According to r²SCAN, an In atom (bonded to 6 O; 3.60 Å from the defect) at interstitial H (charge -1; as H on metal; nearest metals In at 1.8 Å, In at 1.9 Å, Zn at 2.9 Å, In at 3.0 Å and In at 3.2 Å) in amorphous indium-zinc oxide (2:1 In:Zn) (remark: not checked against measurements; a learned potential made the glass; usually not the lowest form at this charge; without the cell's charged background, about 0.2 eV higher per unit of positive charge; with the core hole its sign may differ) has an initial-state ΔBE(In 1s) vs. the In mean in the defect-free film of -0.38 eV and an initial-state In 1s core-level shift (CLS) from the same atom's binding energy in the pristine structure of -0.17 eV.
At the r²SCAN level, an In atom (bonded to 5 O; to 4 O without the defect; 3.50 Å from the defect) at interstitial H (charge -1; as H on metal; nearest metals In at 1.8 Å, Zn at 2.1 Å, Ga at 2.7 Å, Zn at 3.1 Å and Ga at 3.5 Å) in amorphous indium gallium zinc oxide with an atomic ratio of In:Ga:Zn = 3:2:1 (remark: not checked against measurements; a learned potential made the glass; usually not the lowest form at this charge; without the cell's charged background, about 0.2 eV higher per unit of positive charge; with the core hole its sign may differ) shows an initial-state ΔBE(In 1s) vs. the In mean in the defect-free film of -0.31 eV and an initial-state In 1s core-level shift (CLS) from the same atom's binding energy in the pristine structure of -0.23 eV.
At the r²SCAN level, an In atom (bonded to 6 O; 3.24 Å from the defect) at interstitial H (charge -1; as H on metal; nearest metals Zn at 1.7 Å, Zn at 1.8 Å, In at 3.0 Å, Ga at 3.0 Å and In at 3.2 Å) in amorphous indium gallium zinc oxide with an atomic ratio of In:Ga:Zn = 2:1:2 (remark: not checked against measurements; a learned potential made the glass; usually not the lowest form at this charge; without the cell's charged background, about 0.2 eV higher per unit of positive charge; with the core hole its sign may differ) shows an initial-state ΔBE(In 1s) vs. the In mean in the defect-free film of -0.10 eV and an initial-state In 1s core-level shift (CLS) from the same atom's binding energy in the pristine structure of 0.13 eV.
At the r²SCAN level, an In atom (bonded to 6 O; 3.59 Å from the defect) at an O vacancy holding two H (charge 0; as two H on metals; the missing O was bonded to 2 Ga; nearest metals Ga at 1.7 Å, Ga at 1.9 Å, Ga at 2.6 Å, In at 3.4 Å and In at 3.5 Å) in amorphous indium-gallium oxide (1:2 In:Ga) (remark: not checked against measurements; a learned potential made the glass; includes a lasting rearrangement of the glass; with the core hole its sign may differ) shows an initial-state ΔBE(In 1s) vs. the In mean in the defect-free film of -0.39 eV and an initial-state In 1s core-level shift (CLS) from the same atom's binding energy in the pristine structure of 0.20 eV.
At the r²SCAN level, an In atom (bonded to 4 O; to 5 O without the defect; 2.63 Å from the defect) at an O vacancy (charge +2; the missing O was bonded to 3 In and 1 Ga; nearest metals In at 2.3 Å, Ga at 2.4 Å, In at 2.6 Å, In at 2.8 Å and In at 3.8 Å) in amorphous indium-gallium oxide (1:1 In:Ga) (remark: not checked against measurements; a learned potential made the glass; without the cell's charged background, about 0.2 eV higher per unit of positive charge; with the core hole its sign may differ) shows an initial-state ΔBE(In 1s) vs. the In mean in the defect-free film of 0.41 eV and an initial-state In 1s core-level shift (CLS) from the same atom's binding energy in the pristine structure of 0.23 eV.
At the r²SCAN level, an In atom (bonded to 6 O; 2.81 Å from the defect) at interstitial H (charge -1; as H on metal; nearest metals Zn at 1.7 Å, In at 1.9 Å, In at 2.2 Å, In at 2.8 Å and In at 3.2 Å) in amorphous indium gallium zinc oxide with an atomic ratio of In:Ga:Zn = 3:1:2 (remark: not checked against measurements; a learned potential made the glass; usually not the lowest form at this charge; without the cell's charged background, about 0.2 eV higher per unit of positive charge; with the core hole its sign may differ) shows an initial-state ΔBE(In 1s) vs. the In mean in the defect-free film of -0.14 eV and an initial-state In 1s core-level shift (CLS) from the same atom's binding energy in the pristine structure of 0.00 eV.
According to r²SCAN, an In atom (bonded to 6 O; 3.98 Å from the defect) at an O vacancy holding two H (charge +2; as one H on metal and a hydroxyl; the missing O was bonded to 2 In and 1 Ga; nearest metals Ga at 1.8 Å, In at 2.0 Å, In at 2.3 Å, In at 3.2 Å and In at 3.5 Å) in amorphous In-Ga-Zn oxide (In:Ga:Zn = 10:1:1) (remark: not checked against measurements; a learned potential made the glass; without the cell's charged background, about 0.2 eV higher per unit of positive charge; with the core hole its sign may differ) has an initial-state ΔBE(In 1s) vs. the In mean in the defect-free film of 0.27 eV and an initial-state In 1s core-level shift (CLS) from the same atom's binding energy in the pristine structure of 0.11 eV.
At the r²SCAN level, an In atom (bonded to 5 O; 3.78 Å from the defect) at an O vacancy (charge +2; the missing O was bonded to 1 Ga and 3 Zn; nearest metals Zn at 2.2 Å, Ga at 2.2 Å, Zn at 2.2 Å, Zn at 2.6 Å and Ga at 3.2 Å) in amorphous In-Ga-Zn oxide (In:Ga:Zn = 2:1:3) (remark: not checked against measurements; a learned potential made the glass; includes a lasting rearrangement of the glass; without the cell's charged background, about 0.2 eV higher per unit of positive charge; with the core hole its sign may differ) shows an initial-state ΔBE(In 1s) vs. the In mean in the defect-free film of -0.04 eV and an initial-state In 1s core-level shift (CLS) from the same atom's binding energy in the pristine structure of -0.04 eV.
At the r²SCAN level, an In atom (bonded to 4 O; 3.98 Å from the defect) at an O vacancy holding one H (charge +1; as H on metal; the missing O was bonded to 4 Zn; nearest metals Zn at 1.8 Å, Zn at 2.1 Å, Zn at 2.7 Å, Zn at 2.8 Å and Ga at 3.5 Å) in amorphous indium gallium zinc oxide with an atomic ratio of In:Ga:Zn = 1:3:6 (remark: not checked against measurements; a learned potential made the glass; without the cell's charged background, about 0.2 eV higher per unit of positive charge; with the core hole its sign may differ) shows an initial-state ΔBE(In 1s) vs. the In mean in the defect-free film of 0.42 eV and an initial-state In 1s core-level shift (CLS) from the same atom's binding energy in the pristine structure of 0.11 eV.
According to r²SCAN, an In atom (bonded to 5 O; 3.22 Å from the defect) at an O vacancy with two H 4.1 and 4.2 Å away (charge 0; as two H on metals; the missing O was bonded to 4 In; the metals nearest to the vacant site are In at 2.3 Å, In at 2.6 Å, In at 2.6 Å, In at 2.8 Å and Zn at 3.0 Å) in amorphous In-Zn oxide (In:Zn = 1:2) (remark: not checked against measurements; a learned potential made the glass; with the core hole its sign may differ) has an initial-state ΔBE(In 1s) vs. the In mean in the defect-free film of 0.60 eV and an initial-state In 1s core-level shift (CLS) from the same atom's binding energy in the pristine structure of 0.05 eV.
According to r²SCAN, an In atom (bonded to 6 O; 3.41 Å from the defect) at an O vacancy holding two H (charge 0; as two H on metals; the missing O was bonded to 3 In and 1 Zn; nearest metals In at 2.1 Å, In at 2.1 Å, Zn at 2.3 Å, In at 2.5 Å and Zn at 2.9 Å) in amorphous indium gallium zinc oxide with an atomic ratio of In:Ga:Zn = 3:1:1 (remark: not checked against measurements; a learned potential made the glass; with the core hole its sign may differ) has an initial-state ΔBE(In 1s) vs. the In mean in the defect-free film of -0.20 eV and an initial-state In 1s core-level shift (CLS) from the same atom's binding energy in the pristine structure of 0.02 eV.
According to r²SCAN, an In atom (bonded to 6 O; 3.39 Å from the defect) at interstitial H (charge -1; as H on metal; nearest metals Zn at 1.7 Å, In at 1.9 Å, In at 2.3 Å, In at 3.1 Å and In at 3.4 Å) in amorphous In-Zn oxide (In:Zn = 5:1) (remark: not checked against measurements; a learned potential made the glass; usually not the lowest form at this charge; without the cell's charged background, about 0.2 eV higher per unit of positive charge; with the core hole its sign may differ) has an initial-state ΔBE(In 1s) vs. the In mean in the defect-free film of -0.20 eV and an initial-state In 1s core-level shift (CLS) from the same atom's binding energy in the pristine structure of 0.00 eV.
At the r²SCAN level, an In atom (bonded to 5 O; to 6 O without the defect; 2.02 Å from the defect) at an O vacancy (charge +2; the missing O was bonded to 1 In, 2 Ga and 1 Zn; nearest metals In at 2.0 Å, Ga at 2.0 Å, Zn at 2.2 Å, Ga at 2.4 Å and Ga at 3.4 Å) in amorphous indium gallium zinc oxide with an atomic ratio of In:Ga:Zn = 2:3:1 (remark: not checked against measurements; a learned potential made the glass; includes a lasting rearrangement of the glass; without the cell's charged background, about 0.2 eV higher per unit of positive charge; with the core hole its sign may differ) shows an initial-state ΔBE(In 1s) vs. the In mean in the defect-free film of 0.45 eV and an initial-state In 1s core-level shift (CLS) from the same atom's binding energy in the pristine structure of 0.46 eV.
According to r²SCAN, an In atom (bonded to 5 O; 3.49 Å from the defect) at interstitial H (charge -1; as H on metal; nearest metals Ga at 1.6 Å, In at 2.3 Å, In at 3.0 Å, Ga at 3.4 Å and In at 3.5 Å) in amorphous indium-gallium oxide (3:1 In:Ga) (remark: not checked against measurements; a learned potential made the glass; usually not the lowest form at this charge; includes a lasting rearrangement of the glass; without the cell's charged background, about 0.2 eV higher per unit of positive charge; with the core hole its sign may differ) has an initial-state ΔBE(In 1s) vs. the In mean in the defect-free film of 0.37 eV and an initial-state In 1s core-level shift (CLS) from the same atom's binding energy in the pristine structure of -0.02 eV.
According to r²SCAN, an In atom (bonded to 5 O; 3.60 Å from the defect) at an O vacancy (charge 0; the missing O was bonded to 3 In; nearest metals In at 2.0 Å, In at 2.3 Å, In at 2.6 Å, Zn at 3.2 Å and Zn at 3.3 Å) in amorphous In-Zn oxide (In:Zn = 1:1) (remark: not checked against measurements; a learned potential made the glass; it may ionize in a larger cell; with the core hole its sign may differ) has an initial-state ΔBE(In 1s) vs. the In mean in the defect-free film of 0.30 eV and an initial-state In 1s core-level shift (CLS) from the same atom's binding energy in the pristine structure of 0.08 eV.
According to r²SCAN, an In atom (bonded to 5 O; 3.55 Å from the defect) at an O vacancy holding one H (charge +1; as H on metal; the missing O was bonded to 2 In and 2 Zn; nearest metals Zn at 1.8 Å, In at 2.2 Å, In at 2.2 Å, Zn at 2.9 Å and Zn at 3.5 Å) in amorphous indium gallium zinc oxide with an atomic ratio of In:Ga:Zn = 5:1:3 (remark: not checked against measurements; a learned potential made the glass; without the cell's charged background, about 0.2 eV higher per unit of positive charge; with the core hole its sign may differ) has an initial-state ΔBE(In 1s) vs. the In mean in the defect-free film of 0.07 eV and an initial-state In 1s core-level shift (CLS) from the same atom's binding energy in the pristine structure of 0.01 eV.
According to r²SCAN, an In atom (bonded to 5 O; 3.23 Å from the defect) at an O vacancy with one H 2.9 Å away (charge -1; as H on metal; the missing O was bonded to 3 In and 1 Zn; the metals nearest to the vacant site are In at 1.9 Å, In at 2.1 Å, Zn at 2.2 Å, In at 2.2 Å and In at 3.6 Å) in amorphous In-Ga-Zn oxide (In:Ga:Zn = 4:1:1) (remark: not checked against measurements; a learned potential made the glass; it may ionize in a larger cell; metals trap two of the electrons, and in HSE06 such forms are almost never as stable as charge +1; without the cell's charged background, about 0.2 eV higher per unit of positive charge; with the core hole its sign may differ) has an initial-state ΔBE(In 1s) vs. the In mean in the defect-free film of -0.15 eV and an initial-state In 1s core-level shift (CLS) from the same atom's binding energy in the pristine structure of -0.02 eV.
At the r²SCAN level, an In atom (bonded to 6 O; 3.81 Å from the defect) at an O vacancy with one H 2.7 Å away (charge -1; as H on metal; the missing O was bonded to 1 In, 1 Ga and 1 Zn; the metals nearest to the vacant site are Ga at 1.6 Å, Zn at 1.7 Å, In at 2.3 Å, Zn at 3.2 Å and Zn at 3.7 Å) in amorphous indium gallium zinc oxide with an atomic ratio of In:Ga:Zn = 5:1:6 (remark: not checked against measurements; a learned potential made the glass; it may ionize in a larger cell; metals trap two of the electrons, and in HSE06 such forms are almost never as stable as charge +1; without the cell's charged background, about 0.2 eV higher per unit of positive charge; with the core hole its sign may differ) shows an initial-state ΔBE(In 1s) vs. the In mean in the defect-free film of -0.23 eV and an initial-state In 1s core-level shift (CLS) from the same atom's binding energy in the pristine structure of -0.29 eV.
At the r²SCAN level, an In atom (bonded to 4 O; 2.80 Å from the defect) at interstitial H (charge -1; as a hydroxyl; nearest metals Zn at 2.3 Å, Zn at 2.4 Å, Zn at 2.4 Å, In at 2.7 Å and Zn at 2.8 Å) in amorphous indium-zinc oxide (1:3 In:Zn) (remark: not checked against measurements; a learned potential made the glass; it may ionize in a larger cell; metals trap two of the electrons, and in HSE06 such forms are almost never as stable as charge +1; includes a lasting rearrangement of the glass; without the cell's charged background, about 0.2 eV higher per unit of positive charge; with the core hole its sign may differ) shows an initial-state ΔBE(In 1s) vs. the In mean in the defect-free film of 0.08 eV and an initial-state In 1s core-level shift (CLS) from the same atom's binding energy in the pristine structure of 0.05 eV.
At the r²SCAN level, an In atom (bonded to 6 O; 3.10 Å from the defect) at interstitial H (charge -1; as H on metal; nearest metals In at 1.8 Å, Zn at 2.5 Å, Ga at 2.9 Å, In at 3.1 Å and Ga at 3.1 Å) in melt-quenched amorphous InGaZnO4 (quench rate 3 K/ps) (remark: not checked against measurements; a learned potential made the glass; usually not the lowest form at this charge; includes a lasting rearrangement of the glass; without the cell's charged background, about 0.2 eV higher per unit of positive charge; with the core hole its sign may differ) shows an initial-state ΔBE(In 1s) vs. the In mean in the defect-free film of -0.04 eV and an initial-state In 1s core-level shift (CLS) from the same atom's binding energy in the pristine structure of -0.16 eV.
According to r²SCAN, an In atom (bonded to 5 O; to 6 O without the defect; 3.96 Å from the defect) at an O vacancy (charge +2; the missing O was bonded to 2 Ga and 1 Zn; nearest metals Zn at 2.0 Å, Ga at 2.4 Å, Ga at 3.0 Å, Zn at 3.5 Å and In at 3.6 Å) in amorphous In-Ga-Zn oxide (In:Ga:Zn = 1:4:1) (remark: not checked against measurements; a learned potential made the glass; without the cell's charged background, about 0.2 eV higher per unit of positive charge; with the core hole its sign may differ) has an initial-state ΔBE(In 1s) vs. the In mean in the defect-free film of -0.17 eV and an initial-state In 1s core-level shift (CLS) from the same atom's binding energy in the pristine structure of 0.26 eV.
According to r²SCAN, an In atom (bonded to 5 O; 3.97 Å from the defect) at an O vacancy (charge 0; the missing O was bonded to 4 In; nearest metals In at 1.8 Å, In at 1.9 Å, In at 2.2 Å, In at 2.9 Å and In at 3.5 Å) in amorphous In2O3 (remark: not checked against measurements; a learned potential made the glass; it may ionize in a larger cell; with the core hole its sign may differ) has an initial-state ΔBE(In 1s) vs. the In mean in the defect-free film of -0.09 eV and an initial-state In 1s core-level shift (CLS) from the same atom's binding energy in the pristine structure of -0.01 eV.
At the r²SCAN level, an In atom (bonded to 5 O; to 6 O without the defect; 2.45 Å from the defect) at an O vacancy (charge +2; the missing O was bonded to 4 In; nearest metals In at 2.3 Å, In at 2.5 Å, In at 2.6 Å, Zn at 3.2 Å and In at 3.4 Å) in amorphous indium gallium zinc oxide with an atomic ratio of In:Ga:Zn = 4:2:3 (remark: not checked against measurements; a learned potential made the glass; without the cell's charged background, about 0.2 eV higher per unit of positive charge; with the core hole its sign may differ) shows an initial-state ΔBE(In 1s) vs. the In mean in the defect-free film of 0.20 eV and an initial-state In 1s core-level shift (CLS) from the same atom's binding energy in the pristine structure of 0.10 eV.
According to r²SCAN, an In atom (bonded to 7 O; to 6 O without the defect; 3.66 Å from the defect) at interstitial H (charge -1; as a hydroxyl; nearest metals Ga at 2.5 Å, In at 2.7 Å, In at 2.8 Å, In at 3.0 Å and In at 3.1 Å) in amorphous indium-gallium oxide (2:1 In:Ga) (remark: not checked against measurements; a learned potential made the glass; it may ionize in a larger cell; metals trap two of the electrons, and in HSE06 such forms are almost never as stable as charge +1; includes a lasting rearrangement of the glass; without the cell's charged background, about 0.2 eV higher per unit of positive charge; with the core hole its sign may differ) has an initial-state ΔBE(In 1s) vs. the In mean in the defect-free film of -0.13 eV and an initial-state In 1s core-level shift (CLS) from the same atom's binding energy in the pristine structure of -0.02 eV.
At the r²SCAN level, an In atom (bonded to 5 O; to 6 O without the defect; 2.64 Å from the defect) at an O vacancy holding one H (charge +1; as H on metal; the missing O was bonded to 1 In and 3 Zn; nearest metals Zn at 2.0 Å, Zn at 2.2 Å, In at 2.6 Å, Zn at 2.7 Å and Zn at 3.2 Å) in amorphous indium-zinc oxide (1:5 In:Zn) (remark: not checked against measurements; a learned potential made the glass; without the cell's charged background, about 0.2 eV higher per unit of positive charge; with the core hole its sign may differ) shows an initial-state ΔBE(In 1s) vs. the In mean in the defect-free film of 0.18 eV and an initial-state In 1s core-level shift (CLS) from the same atom's binding energy in the pristine structure of 0.29 eV.
According to r²SCAN, an In atom (bonded to 6 O; 3.87 Å from the defect) at two interstitial H from a split H2 (charge 0; as one H on metal and a hydroxyl; the metals nearest to either H are In at 1.7 Å, Zn at 2.5 Å, Ga at 2.6 Å, In at 2.6 Å and Ga at 3.0 Å) in amorphous indium gallium zinc oxide with an atomic ratio of In:Ga:Zn = 2:1:1 (remark: not checked against measurements; a learned potential made the glass; the structure isn't a minimum in HSE06; with the core hole its sign may differ) has an initial-state ΔBE(In 1s) vs. the In mean in the defect-free film of -0.63 eV and an initial-state In 1s core-level shift (CLS) from the same atom's binding energy in the pristine structure of 0.10 eV.